DFT results

With r²SCAN, we obtain for AsBaGePd2 in I4/mmm a net moment of 0.00 μB/atom. With r²SCAN+rVV10, we obtain for Tm2Ti2O5Te2 in I4/mmm (remark: 4f moments left out) a net moment of 0.00 μB/atom. Calculations on KS3Ta in Pna2_1 with r²SCAN+rVV10 yield a net moment of 0.00 μB/atom. Calculations on Al8Ce in I4/mmm with r²SCAN yield a net moment of 0.00 μB/atom. With r²SCAN, we obtain for Pd2OF2 in C2/c a net moment of 0.00 μB/atom. With r²SCAN, we obtain for CaH4MgNi4 in Pmn2_1 a net moment of 0.00 μB/atom. Calculations on Cu2MgTe2 in R-3m with r²SCAN+rVV10 yield a net moment of 0.00 μB/atom. Calculations on Cl3Mo in Pnna with r²SCAN+U+rVV10 yield a net moment of 0.00 μB/atom. Calculations on Br4InLa in Pmc2_1 with optB86b-vdW yield a net moment of 0.00 μB/atom. Calculations on antifluorite Mg2Sn in Fm-3m with r²SCAN+rVV10 yield a net moment of 0.00 μB/atom. With GGA-PBE, we obtain for EuF4Mg in Cmc2_1 a net moment of 1.17 μB/atom. With r²SCAN+rVV10, we obtain for AgSbTe4Tl2 in I-42m a net moment of 0.00 μB/atom. With r²SCAN+rVV10, we obtain for Cs2I6PbSn in Fm-3m a net moment of 0.00 μB/atom. With HSE06, we obtain for F4LuRb in P-3m1 a net moment of 0.00 μB/atom. With r²SCAN, we obtain for Mg4Se3 in P-43m a net moment of 0.00 μB/atom. Calculations on CaScIr4B4 in F222 with r²SCAN yield a net moment of 0.00 μB/atom. Calculations on F2MnMoO4 in P1 with r²SCAN+U yield a net moment of 0.00 μB/atom. Calculations on AuBaCuPt3 in P-6m2 with r²SCAN yield a net moment of 0.00 μB/atom. With r²SCAN+U+rVV10, we obtain for Br5MnRu in C2/m a net moment of 0.00 μB/atom. With r²SCAN, we obtain for CaI2O8 in P2 a net moment of 0.00 μB/atom. Calculations on Br4CaEu4F6 in I4mm with r²SCAN (remark: the magnetic order is undecided) yield a net moment of 1.87 μB/atom. With r²SCAN, we obtain for Cr3NaO8 in C2/m a net moment of 0.00 μB/atom. With r²SCAN+U, we obtain for CrF6LiMg in P4_2nm (remark: the magnetic order is undecided) a net moment of 0.33 μB/atom. With HSE06, we obtain for CaCuLi3N2 in Imma a net moment of 0.00 μB/atom. Calculations on LiOH·3H2O in Cc with r²SCAN+D4 yield a net moment of 0.00 μB/atom. Calculations on GdPdZn in P-62m with r²SCAN yield a net moment of 0.00 μB/atom. Calculations on MgZr2Ru4In in P4/mmm with r²SCAN yield a net moment of 0.00 μB/atom. With r²SCAN+U, we obtain for Li3O8TiV3 in R-3m (remark: the magnetic order is undecided) a net moment of 0.13 μB/atom. With r²SCAN, we obtain for BaBeO4Ti in Cm a net moment of 0.00 μB/atom. With r²SCAN+rVV10, we obtain for CrO6Sr2V in Fm-3m a net moment of 0.00 μB/atom. With r²SCAN, we obtain for orthorhombic InLiSe2 a net moment of 0.00 μB/atom. With GGA-PBE, we obtain for LuSi2 in I4_1/amd a net moment of 0.00 μB/atom.